DFT results

| Compound | System | Method | Bond length Al-Al [Å] | Bond length Al-Cl (to the adsorbate) [Å] |
|---|---|---|---|---|
| clean Al(111) | surface Al atom (bonded to 6 Al, and to Cl of the adsorbate; 0.4 Å above the adsorbate-free surface's top heavy atom) beside adsorbed atomic Cl, coverage 0.91 per nm² | r2SCAN+rVV10 | 2.86 | 2.19 |